Calculations on CaPd5P [P4/mmm] with phonons alone in PBEsol, at 300 K yield an electronic mean free path ℓ at T = 300 K of 23.0 nm.